Calculated properties

## orthorhombic Ba₂MnP₂ (Ibam, orthorhombic)
r2SCAN+rVV10 results
pressure coefficient of the band gap dE_g/dP: -47.4 meV/GPa
calculated volume deformation potential of the band gap a_V: 2.16 eV
calculated hydrostatic deformation potential of the lowest direct gap (dE/d ln V): 2.20 eV
d ln μ/d ln V of the magnetic moment μ: 0.28
hydrostatic bulk modulus: 45.5 GPa

## orthorhombic MgIr₃Al₂ (Cmmm, orthorhombic)
DFT-r2SCAN results
CIE L*: 73
CIELAB a*: 0.00
b*: 1
chroma in the CIE L*a*b* colour space: 1